VTlRb2F6 [P-1] was studied in r2SCAN meta-GGA, where its computed gap between occupied and unoccupied bands at the sampled k-points (may overestimate the band gap, reported as 0 below 0.1 eV) equals 1.12 eV.

CoRu2Ba3O9 [P-3m1] was studied in PBE+U, where its computed gap between occupied and unoccupied bands at the sampled k-points (may overestimate the band gap, reported as 0 below 0.1 eV) equals 0.27 eV.

Fe6BC [Pmc2_1] was studied in DFT (PBE), where its computed gap between occupied and unoccupied bands at the sampled k-points (may overestimate the band gap, reported as 0 below 0.1 eV) equals 0.00 eV.

Within r2SCAN meta-GGA, FeHgLiF6 [P-31c] is found to have a computed gap between occupied and unoccupied bands at the sampled k-points (may overestimate the band gap, reported as 0 below 0.1 eV) of 2.58 eV.